Computed values

Q: What does PET-OMat-S (machine-learned potential) give for BaCoF<sub>6</sub> [No. 166]?
A: The lowest Γ-point phonon frequency excluding acoustic modes (imaginary reported as negative) is 59.51 cm⁻¹.

Q: What does DFT-HSE06 give for Na<sub>2</sub>UO<sub>4</sub> [No. 65]?
A: The lowest Γ-point phonon frequency excluding acoustic modes (imaginary reported as negative) is 71.99 cm⁻¹.

Q: What does DFT-PBEsol give for TaTi<sub>2</sub>Cr<sub>4</sub>Mo [No. 47]?
A: The lowest Γ-point phonon frequency excluding acoustic modes (imaginary reported as negative) is 99.03 cm⁻¹.

Task: estimate the DFT-PBEsol result for Al<sub>6</sub>P<sub>2</sub>AsSb<sub>3</sub> [No. 156].
Answer: lowest Γ-point phonon frequency excluding acoustic modes (imaginary reported as negative) 34.08 cm⁻¹

Task: estimate the PET-OMat-S (machine-learned potential) result for ScRuC<sub>2</sub> [No. 129].
Answer: lowest Γ-point phonon frequency excluding acoustic modes (imaginary reported as negative) 89.29 cm⁻¹

Q: What does DFT (LDA) give for Sc<sub>2</sub>FeCo<sub>3</sub> [No. 166] (remark: doubtful)?
A: The lowest Γ-point phonon frequency excluding acoustic modes (imaginary reported as negative) is 160.8 cm⁻¹.

Q: What does PET-OMAD-S+D3(BJ) (machine-learned potential) give for C16H6N4O4 [P21] (at 1.5 GPa)?
A: The lowest Γ-point phonon frequency excluding acoustic modes (imaginary reported as negative) is 31.71 cm⁻¹.

Task: estimate the PBEsol+U result for YI<sub>3</sub> [No. 176].
Answer: lowest Γ-point phonon frequency excluding acoustic modes (imaginary reported as negative) 22.54 cm⁻¹